Simulation summary

| formula | case | functional | remark | highest occupied eigenvalue aligned to the electrostatic vacuum potential on the atom's side [eV] | E$_{LUMO}$ vs. vacuum level on the side with the atom [eV] |
|---|---|---|---|---|---|
| one Li atom on substrate-free monolayer 1H-MoS$_{2}$ with a Mo-centred vacancy complex that includes all six S neighbours, three from each face | adsorption site, 74-atom periodic sheet | HSE06+rVV10 on r2SCAN+rVV10 geometries | - | -5.94 | -5.25 |
| one Rh atom on free-standing pristine monolayer h-BN, at 2% biaxial tension | where it lands, in a periodic sheet of 72 atoms | HSE06+rVV10 on r2SCAN+rVV10 geometries | - | -5.02 | -2.43 |
| single cadmium adatom on suspended monolayer SnS$_{2}$ (1T polytype) without defects | adsorption site, 48-atom periodic sheet | HSE06+rVV10 on r2SCAN+rVV10 geometries | - | -5.44 | -4.57 |
| single Ta atom on S-deficient freestanding monolayer 1H-WS$_{2}$, two neighbouring S atoms removed from the top surface | adsorbed from above, 79-atom sheet supercell | HSE06+rVV10 on r2SCAN+rVV10 geometries | - | -5.09 | -4.23 |
| one Zn atom on free-standing monolayer h-BN with a 21.8° tilt boundary of pentagons and heptagons, with N-N bonds | where it lands from above, in a periodic sheet of 96 atoms | r2SCAN+rVV10 | the cell has a second, opposite boundary | -5.44 | -2.09 |
| single Ga atom on freestanding 1H-WS$_{2}$ monolayer with an S divacancy formed by removing the top and bottom S atoms of one column | adsorption site, 79-atom periodic sheet | r2SCAN+rVV10 | - | -5.00 | -4.55 |
| single zinc adatom on suspended monolayer HfS$_{2}$ (1T polytype) without defects | adsorption site, 48-atom periodic sheet | r2SCAN+rVV10 | - | -5.91 | -5.09 |
| lone zirconium adatom on suspended monolayer 1H-MoS$_{2}$ with one Mo and three of its coordinating S atoms missing, cut from the upper surface | adsorbed from above, 77-atom sheet supercell | r2SCAN+rVV10 | - | -5.93 | -5.64 |
| single Ta atom on freestanding 1H-MoSe$_{2}$ monolayer with an Se divacancy formed by removing the top and bottom Se atoms of one column | adsorption site, 79-atom periodic sheet | HSE06+rVV10 on r2SCAN+rVV10 geometries | - | -5.19 | -3.99 |
| single calcium adatom on suspended monolayer PtSe$_{2}$ (1T polytype) without defects | adsorption site, 48-atom periodic sheet | HSE06+rVV10 on r2SCAN+rVV10 geometries | - | -4.48 | -3.51 |
| lone tantalum adatom on suspended monolayer 1H-WSe$_{2}$ with one W and three of its coordinating Se atoms missing, cut from the upper surface | adsorbed from above, 77-atom sheet supercell | r2SCAN+rVV10 | - | -5.07 | -4.76 |
| one indium atom on an unsupported, defect-free monolayer of InSe | adsorption site, 64-atom periodic sheet | HSE06+rVV10 on r2SCAN+rVV10 geometries | the spin state depends on the k-mesh | -3.85 | -3.71 |
| one Ta atom on free-standing monolayer 1H-MoS2 with one S vacancy in the upper face | where it lands from above, in a periodic sheet of 80 atoms | HSE06+rVV10 on r2SCAN+rVV10 geometries | - | -5.01 | -4.02 |
| one molybdenum atom on an unsupported 1T-phase HfSe$_{2}$ monolayer with one selenium vacancy on the upper side | adsorbed from above, 47-atom sheet supercell | HSE06+rVV10 on r2SCAN+rVV10 geometries | - | -5.59 | -4.55 |
| lone Zr atom on a substrate-free pristine 1H-MoTe$_{2}$ single layer | adsorption site, 63-atom periodic sheet | r2SCAN+rVV10 | - | -3.78 | -3.48 |
| single Ga atom on freestanding 1H-MoS$_{2}$ monolayer with an S divacancy formed by removing the top and bottom S atoms of one column | adsorption site, 79-atom periodic sheet | HSE06+rVV10 on r2SCAN+rVV10 geometries | - | -5.66 | -4.54 |
| one Pt atom on free-standing monolayer 1H-MoS2 with three empty S columns about one ring | where it lands, in a periodic sheet of 75 atoms | r2SCAN+rVV10 | - | -5.71 | -5.27 |
| one Ag atom on free-standing monolayer 1T-ZrS2 with one S vacancy in the upper face | where it lands from above, in a periodic sheet of 47 atoms | r2SCAN+rVV10 | the spin state depends on the k-mesh | -5.16 | -5.06 |
| one ruthenium atom on an unsupported 1T-phase HfS$_{2}$ monolayer with one sulfur vacancy on the upper side | adsorbed from above, 47-atom sheet supercell | HSE06+rVV10 on r2SCAN+rVV10 geometries | - | -6.03 | -4.75 |
| free-standing pristine h-BN monolayer with one Re adatom | adsorption site, 72-atom periodic sheet | HSE06+rVV10 on r2SCAN+rVV10 geometries | - | -4.79 | -2.16 |
| one Ag atom on free-standing monolayer 1H-MoSe2 with two Se vacancies, one in each face and as close as they can be | where it lands, in a periodic sheet of 79 atoms | r2SCAN+rVV10 | - | -4.76 | -4.16 |
| one Sb atom on free-standing monolayer h-BN with a six-atom hole (one ring) | where it lands, in a periodic sheet of 66 atoms | HSE06+rVV10 on r2SCAN+rVV10 geometries | - | -5.58 | -3.55 |
| single K atom on freestanding 1H-WSe$_{2}$ monolayer with an Se divacancy formed by removing the top and bottom Se atoms of one column | adsorption site, 79-atom periodic sheet | HSE06+rVV10 on r2SCAN+rVV10 geometries | - | -4.24 | -3.38 |
| lone rhenium adatom on suspended monolayer 1H-MoSe$_{2}$ with a molybdenum monovacancy | adsorption site, 80-atom periodic sheet | r2SCAN+rVV10 | - | -4.24 | -4.02 |